DFT (r2SCAN) run on NO3Zr8 (space group C2/m) finished: states at the Fermi level per eV per atom of its element (Zr 4d) = 0.36, states at the Fermi level per eV per atom of its element (O 2p) = 0.035, states at the Fermi level per eV per atom of its element (N 2p) = 0.039
DFT (r2SCAN) run on AgPd7Sb2 (space group I4/mmm) finished: reflectance (450 nm) = 52 %, reflectance (550 nm) = 56 %, reflectance (633 nm) = 60 %, reflectance (650 nm) = 60 %
DFT (r2SCAN) run on AlCo2Fe2GaV2 (space group P-4m2) finished: elastic constant (C11) = 345 GPa, elastic constant (C12) = 71.3 GPa, elastic constant (C13) = 128 GPa, elastic constant (C33) = 291 GPa, elastic constant (C44) = 142 GPa, elastic constant (C66) = 100 GPa
DFT (r2SCAN) run on Mg8Rh2Ag (space group C2/m) finished: electrons per atom (filled shells, Rh 4d) = 9.0, band centre from the Fermi level (filled shells, Rh 4d) = -2.11 eV, electrons per atom (filled shells, Ag 4d) = 9.9, band centre from the Fermi level (filled shells, Ag 4d) = -5.25 eV
r2SCAN+rVV10 run on Cl4ErNa (space group P2/c) finished: field gradient Vzz (Na) = -0.40 ×10²¹ V/m², field gradient's asymmetry (Na) = 0.16, quadrupole coupling size (Na) = 1.01 MHz, highest NQR line (Na) = 0.506 MHz
DFT (r2SCAN) run on Na4Rh3VS8 (space group R-3m) finished: volume = 17.8 Å³ per atom
r2SCAN+rVV10 run on AuPuTe3Tl (space group Cmcm) finished: volume = 30.7 Å³ per atom
r2SCAN+rVV10 run on BaBrNSr (space group R3m) finished: nearest neighbours (Sr–N) = 2.66 Å, nearest neighbours (Ba–N) = 2.72 Å, nearest neighbours (Sr–Br) = 3.20 Å
DFT (r2SCAN) run on Fe4RhIr3 (space group Pmmm) finished: states at Fermi level with spin-orbit coupling = 0.26 per eV per atom, cohesive energy with spin-orbit coupling = 5.55 eV/atom
DFT (r2SCAN) run on NaPd6U (space group P4/mmm) finished: states at the Fermi level per eV per atom of its element (U 6d) = 0.52, states at the Fermi level per eV per atom of its element (U 5f) = 1.61, states at the Fermi level per eV per atom of its element (Pd 4d) = 0.30
r2SCAN+U+rVV10 run on F2FeO2 (space group P-1) finished: energy of formation = -1.49 eV per atom
DFT (r2SCAN) run on Mg8Sc3 (space group R-3m) (remark: metallic, and in good metals electrons carry most of the heat) finished: bulk over shear modulus = 1.48, longitudinal sound speed = 6.29 km/s, transverse sound speed = 3.75 km/s, mean sound speed = 4.15 km/s, Debye temperature = 437 K, minimum lattice thermal conductivity = 0.96 W/(m K)
DFT (r2SCAN) run on CrFeNi6 (space group P4/mmm) finished: site moments (Cr) = 2.66 μB, site moments (Fe) = 3.18 μB
DFT (r2SCAN) run on F7Na3Y (space group Cm) finished: magnetisation = 0.078 T, spin polarisation at Fermi level = -100 %
r2SCAN+rVV10 run on C14H12O6S3 (space group C2/c) finished: distance to the next valence band = 0.51 eV
DFT (r2SCAN) run on Au3F12Y (space group R-3c) finished: mean electron mass = 4.20 electron masses
DFT (r2SCAN) run on GeS5Y5 (space group C2/m) finished: shear modulus = 49.1 GPa, Young's modulus = 120 GPa, Poisson ratio = 0.23, density = 4.26 g/cm³, hydrostatic bulk modulus = 73.3 GPa, universal anisotropy index = 0.61
DFT (r2SCAN) run on AgCu2Pd2Y (space group Imm2) (remark: metallic, and in good metals electrons carry most of the heat) finished: bulk over shear modulus = 2.48, longitudinal sound speed = 4.68 km/s, transverse sound speed = 2.39 km/s, mean sound speed = 2.68 km/s, Debye temperature = 316 K, minimum lattice thermal conductivity = 0.82 W/(m K)
DFT (r2SCAN) run on RhPtZn (space group Cm) finished: electrons per atom (filled shells, Rh 4d) = 8.4, band centre from the Fermi level (filled shells, Rh 4d) = -2.51 eV, electrons per atom (filled shells, Pt 5d) = 9.1, band centre from the Fermi level (filled shells, Pt 5d) = -3.52 eV, electrons per atom (filled shells, Zn 3d) = 10, band centre from the Fermi level (filled shells, Zn 3d) = -7.32 eV
DFT (r2SCAN) run on BiInO4 (space group P2/c) finished: mean Bader basin volume (Bi) = 12.8 Å³, mean Bader basin volume (In) = 11.6 Å³, mean Bader basin volume (O) = 13.5 Å³
r2SCAN+rVV10 shifted to the HSE06 gap run on C6H7O3F (space group P1) finished: refractive index at 589 nm (at 9° from c) = 1.58, refractive index at 589 nm (at 23° from a) = 1.62, refractive index at 589 nm (at 34° from b) = 1.64
DFT (r2SCAN) run on PS3Ti3 (space group I4132) finished: field gradient Vzz (Ti) = -1.11 ×10²¹ V/m², field gradient's asymmetry (Ti) = 0.44, quadrupole coupling size (Ti) = 6.66 MHz, highest NQR line (Ti) = 1.40 MHz, field gradient Vzz (P) = -0.08 ×10²¹ V/m², field gradient's asymmetry (P) = 0.00
DFT (r2SCAN) run on Ba2GeMg4Sn3 (space group P-4m2) finished: interband ε2 (0.5 eV) = 20, interband ε2 (0.75 eV) = 9.8, interband ε2 (1 eV) = 6.4, interband ε2 (1.25 eV) = 5.7, interband ε2 (1.5 eV) = 8.9, interband ε2 (2 eV) = 12
r2SCAN + SOC run on C2H8Cl5Hg2N (space group P21/c) finished: r2SCAN gap with the coupling = 2.93 eV
DFT (r2SCAN) run on Al2Pt2Zn (space group P-3m1) finished: elastic constant (C11) = 236 GPa, elastic constant (C12) = 122 GPa, elastic constant (C13) = 116 GPa, elastic constant (C33) = 264 GPa, elastic constant (C44) = 72.3 GPa, elastic constant (C14) = -18.3 GPa
DFT (r2SCAN) run on B4Fe5Y2 (space group Fmmm) finished: reflectance (450 nm) = 45 %, reflectance (550 nm) = 46 %, reflectance (633 nm) = 47 %, reflectance (650 nm) = 48 %
hybrid DFT (HSE06) run on BaCeAgTe2Se (space group Cmcm) finished: calculated least direct gap = 2.11 eV
r2SCAN+U run on Ac2CoFeO6 (space group P4/mmm) finished: largest spin moment within a sphere = 3.89 μB
hybrid DFT (HSE06) run on Ag2CaF8Ir (space group P2/m) finished: sizes of the largest moments within atomic spheres (Ir) = 0.54 μB
hybrid DFT (HSE06) run on C15H9F5N2O2 (space group P-1) finished: calculated least direct gap = 4.11 eV, calculated band gap with spin-orbit coupling = 4.09 eV
DFT (r2SCAN) run on Y2CO (space group C2/c) finished: interband ε2 (0.5 eV) = 12, interband ε2 (0.75 eV) = 11, interband ε2 (1 eV) = 9.2, interband ε2 (1.25 eV) = 8.0, interband ε2 (1.5 eV) = 7.2, interband ε2 (2 eV) = 6.1
hybrid DFT (HSE06) run on C12H10Cd2N16 (space group P-1) finished: calculated least direct gap = 2.60 eV, calculated band gap with spin-orbit coupling = 2.57 eV